Within r2SCAN+rVV10, the reaction C2H2N3* + H2O → triazole + OH* at a full inhibitor layer of 1,2,4-triazole (bound by triazole → C2H2N3* + ½ H2; 5.4 per nm²) on clean Cu(111) surface (cell footprint 1.48 nm²) (remark: this method missed its lab check on layers' densities and losses; from a constrained structure, not a true saddle) is found to have an apparent activation energy relative to the separated reactants of -0.04 eV.
The reaction O-H* + Ru(tmm)(CO)3 → O-Ru(CO)3(tmm·H)* (Ru(tmm)(CO)3 = tricarbonyl(trimethylenemethane)ruthenium) at a full inhibitor layer of octylphosphonic acid (bound by OctPO3H2 + OH* → PC8H18O3* + H2O; 4.1 per nm²), less one molecule per cell, on amorphous SiO₂ with 4.1 OH per 100 Å² of surface (cell footprint 1.45 nm²) was studied in optB88-vdW//r2SCAN+rVV10 (remark: not checked against measurements; an unconfirmed saddle; one patch of a glass that a learned potential made; the reference layer relaxed to a lower form; the slab has a lower form), where its apparent activation energy relative to the separated reactants equals 1.33 eV, its activation energy Ea referenced to the adsorbed state equals 2.09 eV and its ΔETS, inhibited minus uninhibited surface, each at its best site equals 1.43 eV.
The reaction [C4H12O3Si]* + Mo(CO)6 → [C4H12O3Si]Mo(CO)5* + CO at a full inhibitor layer of butyltrihydroxysilane (bound by Si(nBu)(OH)3 → SiC4H11O3* + ½ H2; 5.2 per nm²) on clean Mo(110) surface (cell footprint 1.54 nm²) was studied in r2SCAN+rVV10 (remark: not checked against measurements; from a constrained structure, not a true saddle; the reference layer relaxed to a lower form), where its apparent activation energy relative to the separated reactants equals 4.50 eV and its activation energy Ea referenced to the adsorbed state equals 4.90 eV.
Within optB88-vdW//r2SCAN+rVV10, the reaction F* + HfCl4 → Cl* + HfFCl3 at a full inhibitor layer of aniline (bound by aniline → aniline*; 0.9 per nm²) on amorphous Al₂O₃ with 7.2 × 10¹⁴ F atoms/cm² (cell footprint 1.11 nm²) (remark: not checked against measurements; one patch of a glass that a learned potential made; the slab has a lower form) is found to have an apparent activation energy relative to the separated reactants of -1.11 eV, an activation energy Ea referenced to the adsorbed state of 0.25 eV, a ΔETS, inhibited minus uninhibited surface, each at its best site of -0.40 eV and a ΔE_rxn (separated reactants → separated products) of 0.00 eV.
The reaction [C3H5O]* + HfCl4 → Cl* + [C3H5O]HfCl3* at a full inhibitor layer of acetone (bound by acetone → C3H5O* + ½ H2; 4.4 per nm²) on bare Ru(0001) (1.57 nm² cell) was studied in r2SCAN+rVV10 (remark: not checked against measurements; from a constrained structure, not a true saddle; the top may be a constrained point on the way into the layer), where its apparent activation energy relative to the separated reactants equals -0.15 eV.
The reaction O-[C6H12BO2]* + HfCl4 → O-HfCl3* + [C6H12BO2]Cl at a full inhibitor layer of pinacolborane (bound by HBpin + H* → BC6H12O2* + H2; 3.3 per nm²) on amorphous HfO2 with 6.7 OH per nm² (1.19 nm² cell) was studied in ωB97M-V//r2SCAN+rVV10 (remark: not checked against measurements; a surface atom is drawn up, over an unknown barrier; an unconfirmed saddle; includes a rearrangement of the surface; one patch of a glass that a learned potential made; other bonds change too; the top may be a constrained point on the way into the layer), where its apparent activation energy relative to the separated reactants equals 0.94 eV and its activation energy Ea referenced to the adsorbed state equals 1.44 eV.
The reaction MoCl5 → MoCl4* + Cl* at a full inhibitor layer of benzoic acid (bound by PhCOOH → C7H5O2* + ½ H2; 5.6 per nm²), less one molecule per cell, on TiN(100) (clean surface) (cell footprint 1.78 nm²) was studied in rev-vdW-DF2//r2SCAN+rVV10 (remark: not checked against measurements; the top may be a constrained point on the way into the layer), where its apparent activation energy relative to the separated reactants equals 1.79 eV and its ΔETS, inhibited minus uninhibited surface, each at its best site equals 6.62 eV.
The reaction MoO2Cl2 → MoO2Cl* + Cl* at a full inhibitor layer of (dimethylamino)trimethylsilane (bound by SiMe3(NMe2) → SiC5H14N* + ½ H2; 2.0 per nm²) on bare Rh(111) (0.99 nm² cell) was studied in r2SCAN+rVV10 (remark: not checked against measurements; r2SCAN+rVV10's magnetism here may be an artefact), where its apparent activation energy relative to the separated reactants equals -1.09 eV, its activation energy Ea referenced to the adsorbed state equals 1.04 eV and its adsorbed-product state energy with respect to the isolated reactants equals -2.77 eV.
The reaction MoCl5 → MoCl4* + Cl* at a full inhibitor layer of acetylacetone (enol) (bound by Hacac + OH* → C5H7O2* + H2O; 2.5 per nm²), less one molecule per cell, on disordered RuO2 layer on Ru(0001), with 3.8 OH per nm² (a model of ruthenium's native oxide) (1.57 nm² cell) was studied in r2SCAN+rVV10 (remark: not checked against measurements; one patch of a glass that a learned potential made), where its apparent activation energy relative to the separated reactants equals -1.44 eV, its activation energy Ea referenced to the adsorbed state equals 0.75 eV and its ΔETS, inhibited minus uninhibited surface, each at its best site equals 0.81 eV.
Within rev-vdW-DF2//r2SCAN+rVV10, the reaction Hf(NMe2)4 → C8H23HfN4* + H* (by C-H scission; Hf(NMe2)4 = tetrakis(dimethylamido)hafnium) at a full inhibitor layer of pentanenitrile (bound by BuCN → C5H8N* + ½ H2; 2.7 per nm²) on clean W(110) surface (cell footprint 1.48 nm²) (remark: not checked against measurements) is found to have an apparent activation energy relative to the separated reactants of 0.35 eV, an activation energy Ea referenced to the adsorbed state of 1.12 eV and a ΔETS, inhibited minus uninhibited surface, each at its best site of 3.39 eV.
Within HSE06-D3(BJ)//r2SCAN+rVV10, the reaction [C9H21NO3Si]H* + HfCl4 → [C9H21NO3Si]HfCl3* + HCl at a full inhibitor layer of (3-aminopropyl)triethoxysilane (bound by APTES → SiC9H22NO3* + H*; 1.7 per nm²) on a-Si₃N₄ with 4.3 NH₂/nm² and 4.3 NH/nm² (cell footprint 1.16 nm²) (remark: not checked against measurements; from a constrained structure, not a true saddle; its edge-sharing tetrahedra may be unusually reactive; one patch of a glass that a learned potential made; the products lie above the transition state; the reference layer relaxed to a lower form; the slab has a lower form) is found to have an apparent activation energy relative to the separated reactants of -0.32 eV.
The reaction O-H* + Ru(tmm)(CO)3 → O-Ru(CO)3(tmm·H)* (Ru(tmm)(CO)3 = tricarbonyl(trimethylenemethane)ruthenium) at a full inhibitor layer of ethanol (bound by EtOH + OH* → C2H5O* + H2O; 3.4 per nm²), less one molecule per cell, on native oxide of molybdenum, modeled as amorphous MoO₃ with 4.1 OH per nm² (cell footprint 1.46 nm²) was studied in rev-vdW-DF2//r2SCAN+rVV10 (remark: not checked against measurements; a higher saddle may lie on the way; a structure isn't fully relaxed; from a constrained structure, not a true saddle; one patch of a glass that a learned potential made), where its apparent activation energy relative to the separated reactants equals 0.13 eV, its activation energy Ea referenced to the adsorbed state equals 0.69 eV and its ΔETS, inhibited minus uninhibited surface, each at its best site equals -0.05 eV.